First-principles data

| formula | space group | case | functional | computed bandgap energy [eV] |
|---|---|---|---|---|
| (11-20) ordered GeSe₀.₅Te₀.₅ surface | R3m, #160 | 6.1 Å slab | hybrid DFT (HSE06) | 1.1 |
| WSTe | R3m, #160 | two-dimensional structure, 4 ML | GW (G0W0 from r2SCAN) | 0.9 |